First-principles data

[DD-PBE0 on HSE06 geometries] monoclinic ZrO2 (P21/c), Cl on O's site next to La on Zr's site, charge -1, spin 1/2, on the O site with 3 Zr at a mean 2.09 Å, about C1 symmetry, nucleus: Zr with 7 O at 2.05 to 2.28 Å, 5.57 Å from the atom with the most spin (remark: hardly checked against measurements for such a metal; much of the isotropic part may be the PAW potential's error; the isotropic part is numerically unsure by about 3 MHz; the orbital term is left out, and may be large; the isotropic part lacks core polarization): ⁹¹Zr Fermi contact term A_iso = -5.04 MHz
[HSE06 at r2SCAN's lattice] alpha-CaF2, O-for-F substitution, charge -1, Td symmetry, local vibrational mode: the only one, 3-fold degenerate: harmonic vibrational wavenumber = 485 cm^-1
[RPBE on rescaled r2SCAN geometries] AuAl2 (Fm-3m), free-standing 1.73 nm thick (111) film, 15 atomic layers, both faces Al-terminated and cut 0.87 Å above the next Au layer, 300 K, current along [1-21] (remark: not checked against measurements): G_ball/W (ΔEF = -0.2 eV) = 13.6 G₀/nm, G_ball/W (ΔEF = -0.1 eV) = 14.5 G₀/nm, G_ball/W (ΔEF = +0.1 eV) = 14.2 G₀/nm, G_ball/W (ΔEF = +0.2 eV) = 13.1 G₀/nm
[r2SCAN ΔSCF on r2SCAN+rVV10 geometries] adsorbate-free Cu (100) facet, C atom (in CO; bonded to O, and to 4 Cu of the surface) of the adsorbed product of the step CoCp(CO)2 → Co(C5H5)(CO)* + CO*, at a coverage of 0.99/nm² (remark: not checked against measurements; the product may have lower forms): C 1s binding energy plus the adsorbate-free surface's work function, minus the 1s binding energy of C bonded to O and Co in gas-phase CoCp(CO)2 = -2.74 eV, initial-state part of the C 1s shift (relative to C bonded to O and Co in gaseous CoCp(CO)2, after adding the adsorbate-free surface's work function) = 0.76 eV, final-state (screening) part of the C 1s shift (relative to C bonded to O and Co in gaseous CoCp(CO)2, after adding the adsorbate-free surface's work function) = -3.50 eV